{"compound": "Cu1 Mg3 Y2 (10-10) surface", "space_group": "P63/mmc", "system": "d_slab = 10.2 Å", "method": "r2SCAN+SOC", "density of states within about 0.2 eV of the Fermi energy [states/eV per atom]": 0.837}
{"compound": "niobium ditelluride", "space_group": "P63/mmc", "system": "two-dimensional (2D) nanosheet, number of layers: 1", "method": "rVV10", "density of states within about 0.2 eV of the Fermi energy [states/eV per atom]": 0.807}
{"compound": "Au1 Nb5 Pd4 (110) surface", "space_group": "P4/mmm", "system": "d_slab = 7.9 Å", "method": "DFT-LDA", "density of states within about 0.2 eV of the Fermi energy [states/eV per atom]": 1.039}
{"compound": "Ag4 Zn1 (100) surface", "space_group": "C2/m", "system": "d_slab = 9.5 Å", "method": "r2SCAN meta-GGA", "density of states within about 0.2 eV of the Fermi energy [states/eV per atom]": 0.283}
{"compound": "Ag1 Al2 Ti1 (100) surface", "space_group": "I-4m2", "system": "d_slab = 9.7 Å", "method": "r2SCAN meta-GGA", "density of states within about 0.2 eV of the Fermi energy [states/eV per atom]": 0.893}
{"compound": "TiSiSb", "space_group": "P4/nmm", "system": "(100) surface, 7.2 Å film", "method": "DFT (PBEsol)", "density of states within about 0.2 eV of the Fermi energy [states/eV per atom]": 0.727}
{"compound": "Mo3 Se7 Te1 V1", "space_group": "Cm", "system": "two-dimensional (2D) nanosheet, 2 layers thick", "method": "HSEsol", "density of states within about 0.2 eV of the Fermi energy [states/eV per atom]": 0.352}
{"compound": "Ca2 Pd6 Si1", "space_group": "R-3m", "method": "r2SCAN meta-GGA", "density of states within about 0.2 eV of the Fermi energy [states/eV per atom]": 0.214}
{"compound": "MnAl", "space_group": "Pm-3m", "system": "(110) surface, 14.4 Å film", "method": "r2SCAN+rVV10", "density of states within about 0.2 eV of the Fermi energy [states/eV per atom]": 0.470, "spin polarization near the Fermi level [%]": -39.02, "largest single-site spin moment (m_max) [μ_B]": 3.891}
{"compound": "Co3 Ge3 Ti2 W1 (010) surface", "space_group": "Amm2", "system": "d_slab = 10.5 Å", "method": "r2SCAN meta-GGA", "density of states within about 0.2 eV of the Fermi energy [states/eV per atom]": 0.427, "spin polarization near the Fermi level [%]": 13.09, "largest single-site spin moment (m_max) [μ_B]": 1.699}
{"compound": "Sc4Ru2PdGa", "space_group": "R-3m", "system": "(11-20) surface, 9.1 Å film", "method": "DFT (PBEsol)", "density of states within about 0.2 eV of the Fermi energy [states/eV per atom]": 0.677}
{"compound": "rhodium monoarsenide (100) surface", "space_group": "Pnma", "system": "d_slab = 14.1 Å", "method": "WC", "density of states within about 0.2 eV of the Fermi energy [states/eV per atom]": 0.591}
{"compound": "In1 Nb4 Se4 Te4 (001) surface", "space_group": "F-43m", "system": "d_slab = 5.5 Å", "method": "HSE06 hybrid DFT", "density of states within about 0.2 eV of the Fermi energy [states/eV per atom]": 0.785}
{"compound": "Al1 Cu1 Ni1 Ti1", "space_group": "F-43m", "method": "MVS", "density of states within about 0.2 eV of the Fermi energy [states/eV per atom]": 0.460, "mean Fermi velocity ⟨vF⟩ [10⁵ m/s]": 3.115}
{"compound": "Si1 V5 (100) surface", "space_group": "Cmmm", "system": "d_slab = 6.1 Å", "method": "HSE06 hybrid DFT", "density of states within about 0.2 eV of the Fermi energy [states/eV per atom]": 0.650}
{"compound": "Cu3 Pt4", "space_group": "I4/mmm", "method": "DFT (PBEsol)", "density of states within about 0.2 eV of the Fermi energy [states/eV per atom]": 1.047, "modulus of rigidity (Hill average) [GPa]": 75.56, "Young's modulus (Voigt–Reuss–Hill average) [GPa]": 204.6, "second-order elastic constant C11 [GPa]": 371.2, "second-order elastic constant C12 [GPa]": 154.5, "second-order elastic constant C13 [GPa]": 202.7}
{"compound": "Al1 Pd4 Zn1 Zr2 (10-10) surface", "space_group": "P-3m1", "system": "d_slab = 7.4 Å", "method": "DFT (PBEsol)", "density of states within about 0.2 eV of the Fermi energy [states/eV per atom]": 0.581}
{"compound": "Nb1 Pt5 V4 (101) surface", "space_group": "P4/mmm", "system": "d_slab = 10.7 Å", "method": "SOGGA", "remark": "doubtful: the cells may differ in a second way, such as a distortion that only some of them made, so their differences needn't come from the stated change", "density of states within about 0.2 eV of the Fermi energy [states/eV per atom]": 1.041}
{"compound": "Mg2ZrTi", "system": "(110) film, about 8 Å thick, with Zn for the outermost Mg", "method": "DFT (PBEsol)", "density of states within about 0.2 eV of the Fermi energy [states/eV per atom]": 1.031}
{"compound": "Zr2In", "space_group": "P63/mmc", "method": "DFT (PBEsol)", "density of states within about 0.2 eV of the Fermi energy [states/eV per atom]": 1.079, "modulus of rigidity (Hill average) [GPa]": 51.05, "Young's modulus (Voigt–Reuss–Hill average) [GPa]": 132.3, "second-order elastic constant C11 [GPa]": 182.7, "second-order elastic constant C12 [GPa]": 96.83, "second-order elastic constant C13 [GPa]": 51.17}
{"compound": "ZrNbW2N4", "space_group": "P-6m2", "method": "HSE06 hybrid DFT", "density of states within about 0.2 eV of the Fermi energy [states/eV per atom]": 0.155}
{"compound": "V1 W1 (110) surface", "space_group": "Fd-3m", "system": "d_slab = 8.7 Å", "method": "HISS", "density of states within about 0.2 eV of the Fermi energy [states/eV per atom]": 0.734}
{"compound": "Ag1 Cu4 Ni1 (10-10) surface", "space_group": "P-3m1", "system": "d_slab = 4.5 Å", "method": "r2SCAN meta-GGA", "density of states within about 0.2 eV of the Fermi energy [states/eV per atom]": 0.508, "spin polarization near the Fermi level [%]": -37.89, "largest single-site spin moment (m_max) [μ_B]": 0.601}
{"compound": "Ge2 Si2 Y3 (001) surface", "space_group": "C2/m", "system": "d_slab = 13.4 Å", "method": "HSEsol", "density of states within about 0.2 eV of the Fermi energy [states/eV per atom]": 0.334}